DFT results

elementary step Ru(CO)$_{5}$* → Ru(CO)$_{4}$* + CO* on Ru(0001) at an O precoverage of 10.1 nm⁻², 1.59 nm² cell | harmonic transition-state theory on optB88-vdW//rev-vdW-DF2 (remark: the same calculation in rev-vdW-DF2 missed its lab check on clean surfaces' barriers; may be too fast, as any rise to the separated fragments isn't counted) | decadic logarithm of the reactive sticking coefficient at 300 °C in the absence of blocking by the layer 0.0
NTa$_{2}$ [P$\bar{3}$1m, No. 162], S$_\text{i}$, another low site, S next to 6 Ta and 1 N, host N displaced off the lattice sites, 2.07 Å from the nearest ideal Ta site | DFT (r2SCAN) | d$_{min}$(S-Ta) 2.29 angstrom | d$_{min}$(S-N) 2.74 angstrom | shortest S–V_N distance 2.3 angstrom